Calculated properties

ordered ZnSe₀.₇₅S₀.₂₅ (space group Cm) was studied in Stillinger-Weber (force field), where its energy of mixing from ZnSe and ZnS in the P63mc structure equals 6.880 meV/atom.